Simulation summary

Task: estimate the HSE06@PBE result for Ga2Al2P3Cl3 (C2, monoclinic).
Answer: calculated smallest direct gap 1.979 eV

Task: estimate the PW91 result for ordered Al0.5Ga0.5N (Pca21, orthorhombic).
Answer: calculated smallest direct gap 2.920 eV